Calculated properties

r2SCAN+rVV10 predicts that Ba₂PdZn (Amm2) has a shear modulus of 11 GPa and a Young's modulus of 28 GPa.
phonons alone in r2SCAN, at 300 K gives ZrTi2PdO (Cmcm) (spin-orbit: if heavy) a phonon-limited resistivity at 300 K of 71.15 μΩ cm and a mean free path of electrons at 300 K in r2SCAN, with any correction for spin-orbit coupling of 2.8 nm.